We ran hybrid DFT (HSE06) on BaSO4 (barium sulfate) (Cmcm, #63) and found that its calculated direct gap Eg,dir is 7.560 eV. When niobium rhodium germanide (NbRhGe) (F-43m, #216) (+0.5% [110] uniaxial strain) is calculated with DFT (LDA), the E_strain is 0.271 meV/atom and the uniaxial stress (tension positive) is 1.085 GPa. We ran hybrid DFT (HSE06) on Ag2AuGaF6 (C2/m) and found that its ΔEf is -1.69 eV atom⁻¹. We ran DFT (r2SCAN) on zinc-blende GaSb (F-43m) (-1.2% biaxial strain in the (111) plane) and found that its a is 6.096 Å, its mass per unit volume is 5.616 g/cm3, its average nearest-neighbor distance is 2.635 Å, its shortest Ga–neighbor distance in the first coordination shell is 2.635 Å, its first-shell Ga bond distance (max.) is 2.653 Å and its lattice strain perpendicular to the (111) planes is 0.557 %. Experiment gives unstrained GaSb (F-43m) a density of 5.6137 g/cm³ (single crystal, 298 K). Experiment gives unstrained GaSb (zincblende, F-43m) a = 6.096 Å (298 K). When α-carbon monoxide (at p = 1 GPa) is calculated with vdW-DF3-opt2, the calculated direct gap Eg,dir is 5.470 eV. When zirconium rhodium bismuth antimonide (Zr4Rh4Bi3Sb) (P-43m, #215) is calculated with optB88-vdW, the calculated VBM–CBM gap is 1.04 eV. When ZrTaTiSi6 (P2) is calculated with DFT (r2SCAN), the DOS near EF (about ±0.2 eV) is 0.278 states/eV per atom. We ran r2SCANh on lithium barium arsenide (Li4BaAs2) (R-3m, #166) and found that its calculated VBM–CBM gap is 1.47 eV. When BaCO3 (barium carbonate) (R3m, #160) is calculated with hybrid DFT (HSE06), the calculated direct gap Eg,dir is 6.468 eV. When ScSbNi2O6 (R3, #146) ((11-20) biaxial strain, ε = -1.5%) is calculated with SevenNet-l3i5 (machine-learned potential) (remark: not the ground state), the atomic volume is 11.0 Å³/atom. When TiNbCr4 (F-43m) is calculated with DFT-PBEsol, the lowest zone-center optical phonon frequency (negative if imaginary) is 209.2 cm^-1. We ran HISS on FeSi-type RuGe and found that its atomic volume is 13.8 Å³/atom. When sodium bismuth hafnium oxide (NaBiHf2O6) (R3, #146) is calculated with DFT (LDA), the calculated VBM–CBM gap is 3.20 eV. We ran DFT-PBEsol on BaSr2CaSe3S (Pm, #6) and found that its ⟨ε∞⟩ is 5.439 and its static refractive index n(0) averaged over directions is 2.332. We ran DFT (LDA) on SnSe2 (tin diselenide) (Pa-3, #205) and found that its calculated VBM–CBM gap is 0.00 eV. Experiment gives SnSe2 (phase not stated) a band gap of 1.0 eV (single crystal, indirect, forbidden transitions, optical absorption). When lead tin zinc selenide (PbSn2ZnSe4) (Cm, #8) is calculated with DFT-PBEsol, the electron band mass is 0.22 mₑ. We ran DFT-PBEsol on Cu2InGaSe2Te2 (C2) (+3% biaxial strain in the (001) plane) and found that its E_strain is 14.33 meV/atom and its ⟨σ∥⟩ (tension positive) is 2.966 GPa. We ran mBEEF on TiSn2SSe5 (P3m1, #156) and found that its electron band mass is 0.74 mₑ. We ran HSE12 on intermetallic CoPt2Cu (C2/m, #12) and found that its DOS near EF (about ±0.4 eV) is 0.319 states/eV per atom, its spin polarization near the Fermi level is -18.00 % and its largest local magnetic moment (spin contribution) is 2.433 Bohr magnetons. When zirconium niobium nitride (ZrNbN2) (P-6, #174) (keeping the ZrWN2 lattice) is calculated with HISS, the calculated VBM–CBM gap is 0.00 eV. When In4AlPAs4 (Imm2, #44) ([100] axis strained by +3%, remaining dimensions unchanged) is calculated with hybrid DFT (HSE06), the calculated VBM–CBM gap is 0.70 eV. When CaMgYWO6 (Cm, #8) is calculated with SevenNet-0 (machine-learned potential), the atomic volume is 13.0 Å³/atom. We ran SG4 on Mg4S2SeTe (Cm, #8) and found that its calculated VBM–CBM gap is 1.86 eV. When lanthanum gallium oxide (La3GaO) (Pm-3m, #221) (keeping the La3AlO lattice) is calculated with hybrid DFT (HSE06), the DOS near EF (about ±0.2 eV) is 0.346 states/eV per atom.